Computed values

r2SCAN meta-GGA run on CdMgZn2Te4 (I-4) (remark: without LO-TO splitting) finished: highest Γ-point phonon frequency = 248 cm-1
rev-vdW-DF2 run on BiSbTe (C2/m), 1 GPa (remark: without LO-TO splitting) finished: highest Γ-point phonon frequency = 132 cm-1
GFN1-xTB (tight binding) run on NbW3S2Se6 (P3m1) (remark: without LO-TO splitting) finished: highest Γ-point phonon frequency = 413 cm-1
PET-MAD-S 1.6 (machine-learned potential) run on Pd3Ge (Pm-3m), on the lattice of Pd3Sn (remark: without LO-TO splitting) finished: highest Γ-point phonon frequency = 180 cm-1